DFT (PBE) run on MoP [P-6m2], +2% biaxial strain in the (0001) plane, other dimensions held finished: ⟨d_NN⟩ = 2.490 Å, min. Mo–1NN distance = 2.490 Å, distance from Mo to its farthest first-shell neighbor = 2.490 Å